1. Co2 Mg1 O4 in #59, -3.6% biaxial strain in (100), no Poisson relaxation: r²SCAN theoretical band gap 1.43 eV